Task: estimate the DFT-PBEsol result for cleavage along the (10-11) plane of hexagonal cobalt metal (Co) in P6_3/mmc (interlayer spacing 1.56 Å at the cleavage plane) (remark: not checked against measurements).
Answer: Griffith work of fracture after relaxation in a 1×1 in-plane cell (both fracture surfaces together) 5.74 J/m2, rigid W_sep (both faces together, unrelaxed) 5.78 J/m2, ideal cleavage strength (rigid separation) 38.9 GPa, opening displacement at peak traction 0.56 angstrom and unrelaxed work of separation per bond broken 0.57 eV

Task: estimate the PBEsol on rescaled r²SCAN geometries result for cleavage along the (100) plane of cubic scandium(III) nitride (ScN) in Fm-3m (scandium and nitrogen in the top layer of each fracture surface, split between planes spaced 2.25 Å apart) (remark: not checked against measurements).
Answer: Griffith work of fracture after relaxation in a 1×1 in-plane cell (both fracture surfaces together) 2.66 J/m2, rigid W_sep (both faces together, unrelaxed) 2.72 J/m2 and peak cohesive stress in unrelaxed cleavage, approximated by the stress at r2SCAN's peak-stress opening 22.1 GPa

Task: estimate the PBEsol on rescaled r²SCAN geometries result for cleavage along the (0001) plane of hexagonal vanadium disilicide (VSi2) in P6_222 (C40 phase, cleavage at an interlayer spacing of 2.11 Å, mixed V/Si termination on both faces) (remark: not checked against measurements; may be of another magnetic state).
Answer: Griffith work of fracture after relaxation in a 1×1 in-plane cell (both fracture surfaces together) 4.78 J/m2, rigid W_sep (both faces together, unrelaxed) 4.92 J/m2 and peak cohesive stress in unrelaxed cleavage, approximated by the stress at r2SCAN's peak-stress opening 39.6 GPa

Q: What does PBEsol on rescaled r²SCAN geometries give for cleavage along the (010) plane of orthorhombic zirconium disilicide (ZrSi2) in Cmcm (C49 structure, axes c < a < b, a cut that shares one atomic plane's atoms between the two sides, with Si outermost on both sides) (remark: not checked against measurements)?
A: The Griffith work of fracture after relaxation in a 1×1 in-plane cell (both fracture surfaces together) is 4.00 J/m2.

Q: What does r²SCAN+rVV10 on r²SCAN geometries give for cleavage along the (110) plane of cubic lead monoselenide (PbSe) in Fm-3m (stepped cleavage surface, 6.18 Å × 8.74 Å surface cell) (remark: not checked against measurements)?
A: The relaxed W_sep (two-surface total, lowest-energy r2SCAN geometry found) is 0.948 J/m2.

Q: What does DFT-r2SCAN give for cleavage along the (0001) plane of hexagonal rhenium (Re) in P6_3/mmc (interlayer spacing 2.23 Å at the cleavage plane) (remark: not checked against measurements; in r2SCAN the structure is unstable, or nearly so, even before it's strained; may depend on the slab's thickness)?
A: The Griffith work of fracture after relaxation in a 1×1 in-plane cell (both fracture surfaces together) is 5.62 J/m2.

Task: estimate the RPBE on rescaled r²SCAN geometries result for cleavage through a sheet of Mn on Cu sites in the (100) plane of Cu in Fm-3m (3.92 Mn per nm² or 1 per 4 primitive cells of the plane, neutral cell, cut between atomic planes 1.79 Å apart) (remark: not checked against measurements).
Answer: ideal work of separation to form two relaxed surfaces 2.55 J/m2

Task: estimate the PBEsol on rescaled r²SCAN geometries result for cleavage along a (111) plane doped with Ge at Ir sites in cubic iridium (Ir) in Fm-3m (1 Ge per 4 primitive in-plane unit cells (planar density 3.91 × 10¹⁴ cm⁻²), electrically neutral cell, fracture plane between layers initially 2.22 Å apart) (remark: not checked against measurements).
Answer: ideal work of separation to form two relaxed surfaces 4.62 J/m2